Cr2As in P4/nmm, (001) surface, 6.2 Å film by PBEsol (remark: doubtful) => mean density of states in a window of roughly ±0.2 eV centred on E_F 0.827 states/eV per atom, spin polarisation near the Fermi level 48.63 %, max. atomic spin moment m_s 1.670 μB
W5Mo3 in P4/mmm, (110) surface, 8.9 Å film by WC (remark: doubtful) => mean density of states in a window of roughly ±0.2 eV centred on E_F 0.836 states/eV per atom
Sc6BiSe3 in P21/m, (100) surface, 10.0 Å film by PBEsol => mean density of states in a window of roughly ±0.2 eV centred on E_F 0.788 states/eV per atom
TiCoGeSi in Pmn21 by v2-sregTM => mean density of states in a window of roughly ±0.2 eV centred on E_F 0.538 states/eV per atom
ZrCoBC, (100) film, about 10 Å thick (on the ordered crystal's own axes), with Fe for the outermost Co by PBEsol => mean density of states in a window of roughly ±0.2 eV centred on E_F 0.553 states/eV per atom, spin polarisation near the Fermi level -36.41 %, max. atomic spin moment m_s 1.952 μB
ZrTi4Ir in C2/m, (100) surface, 12.1 Å film by PBEsol => mean density of states in a window of roughly ±0.2 eV centred on E_F 1.524 states/eV per atom
TaSiP, (100) slab, slab thickness of about 8 Å, indexed in the ordered cell, Ta atoms nearest the surface replaced with W by r2SCAN => mean density of states in a window of roughly ±0.2 eV centred on E_F 0.216 states/eV per atom
LaCoC in P21/c, (010) surface, 9.3 Å film by HSE06 => mean density of states in a window of roughly ±0.2 eV centred on E_F 0.158 states/eV per atom
LaTe2S in Cmcm by HSE06+D3(BJ) => mean density of states in a window of roughly ±0.2 eV centred on E_F 0.142 states/eV per atom
NbNiAs (001) surface in Pnma, 7.2 Å thick film by HSE06 => mean density of states in a window of roughly ±0.2 eV centred on E_F 0.354 states/eV per atom
CoPdAu2Sn4 (010) surface in C2/m, 10.3 Å thick film by TASK => mean density of states in a window of roughly ±0.2 eV centred on E_F 0.563 states/eV per atom
ScHfAg, (001) slab, ~12 Å thick ({001} of the parent tetragonal lattice), outermost Sc replaced by Li by LDA => mean density of states in a window of roughly ±0.2 eV centred on E_F 0.966 states/eV per atom
ScNi2Sb (10-10) surface in P63/mmc, 3.6 Å thick film by HSE06 (remark: doubtful: the average over energy may be far from the value at the Fermi level itself, and can even change the other way) => mean density of states in a window of roughly ±0.2 eV centred on E_F 0.481 states/eV per atom
PtPd2Te3Se3 in R3, two-dimensional structure, 4-layer by rVV10 => mean density of states in a window of roughly ±0.2 eV centred on E_F 0.433 states/eV per atom
LaCo2SiP in I4mm, (100) surface, 5.9 Å film by PBEsol => mean density of states in a window of roughly ±0.2 eV centred on E_F 0.721 states/eV per atom, max. atomic spin moment m_s 0.000 μB
MgY2Au in P4/mmm by r²SCAN+D3(BJ)-ATM => mean density of states in a window of roughly ±0.2 eV centred on E_F 0.743 states/eV per atom, average electron speed at the Fermi level 3.794 10⁵ m/s
MgPd8 (100) surface in I4/mmm, 8.3 Å thick film by HSE06 => mean density of states in a window of roughly ±0.2 eV centred on E_F 0.772 states/eV per atom
AgAl3 (100) surface in P4/nmm, 5.7 Å thick film by LDA => mean density of states in a window of roughly ±0.2 eV centred on E_F 0.379 states/eV per atom
KAu3Sn3 (100) surface in Pmmn, 9.3 Å thick film by HSE06 (remark: doubtful: the k-mesh, or the interpolation on it, may be too coarse) => mean density of states in a window of roughly ±0.2 eV centred on E_F 0.218 states/eV per atom
CaRuCuSi2 (100) surface in I-4m2, 9.9 Å thick film by LDA => mean density of states in a window of roughly ±0.2 eV centred on E_F 0.522 states/eV per atom
WRu5, (10-10) film, about 8 Å thick ({11-20} on the underlying hexagonal axes) by PBEsol => mean density of states in a window of roughly ±0.2 eV centred on E_F 1.283 states/eV per atom
La5AgZn4, (110) slab, roughly 8 Å in thickness, outermost Ag sites occupied by Cu by PBEsol => mean density of states in a window of roughly ±0.2 eV centred on E_F 0.985 states/eV per atom
HfGe2 in Cmcm, (100) surface, 9.5 Å film by WC => mean density of states in a window of roughly ±0.2 eV centred on E_F 0.528 states/eV per atom
BaPtZn3 (010) surface in Cmc21, 18.0 Å thick film by vdW-DF-C09 => mean density of states in a window of roughly ±0.2 eV centred on E_F 0.488 states/eV per atom
Zr4NiGe (100) surface in I422, 9.7 Å thick film by r2SCAN => mean density of states in a window of roughly ±0.2 eV centred on E_F 1.166 states/eV per atom
Zr2TiN (100) surface in Immm, 4.9 Å thick film by r2SCAN => mean density of states in a window of roughly ±0.2 eV centred on E_F 0.761 states/eV per atom
Ag2GaAl6 in C2/m by PBEsol => mean density of states in a window of roughly ±0.2 eV centred on E_F 0.358 states/eV per atom
CrIr4 in I4/m by HISS => mean density of states in a window of roughly ±0.2 eV centred on E_F 0.444 states/eV per atom
BaCoO3 (100) surface in Cmcm, 8.5 Å thick film by r2SCAN => mean density of states in a window of roughly ±0.2 eV centred on E_F 0.175 states/eV per atom, spin polarisation near the Fermi level 49.35 %, max. atomic spin moment m_s 1.984 μB
Ti2Pt3Zn (100) surface in C2/m, 12.3 Å thick film by PBEsol => mean density of states in a window of roughly ±0.2 eV centred on E_F 0.764 states/eV per atom, spin polarisation near the Fermi level -2.89 %, max. atomic spin moment m_s 0.339 μB
InBiO2, (10-10) slab, thickness: approx. 9 Å, indexing: ordered cell by rev-vdW-DF2 => mean density of states in a window of roughly ±0.2 eV centred on E_F 0.197 states/eV per atom
Zr2S3 (11-20) surface in R-3, 6.1 Å thick film by LDA => mean density of states in a window of roughly ±0.2 eV centred on E_F 0.397 states/eV per atom